Calculated properties

When an O atom (in C10H10O3Sc; bonded to C and O; accepting an H bond from O; one of 2 alike) of the adsorbed product of the step O-Sc(C5H5)2* + O3 → O-Sc(C5H5)(C5H5O3)* (earlier: ScCp3 binds at O-H and loses Cp as CpH) on hydroxylated α-cristobalite SiO2(101) (single silanols, 4.9 OH/nm²) (coverage 0.61 per nm²) is calculated with r2SCAN ΔSCF on r2SCAN+rVV10 geometries (remark: its lab check passed, but had no case like this; the product may have lower forms), the ΔBE_initial(O 1s) vs. substrate peak is 1.64 eV.